First-principles data

[r2SCAN+rVV10] hydroxylated (101) face of α-cristobalite SiO2 with 4.9 OH nm⁻² present as single silanols, band of the bend of CH bonded to two C and Hf (the 6th highest in wavenumber of 6 such; 6 modes per cell) at the reacting site after the step O-H* + HfCp2Cl2 → O-Hf(C5H5)2Cl* + HCl, 1.6 nm² cell (remark: such values missed their lab check in r2SCAN+rVV10; the product may have lower forms): harmonic band position averaged over modes with intensities as weights = 840 cm-1, harmonic frequency ω of the deuterated analog (D for H) = 645 cm-1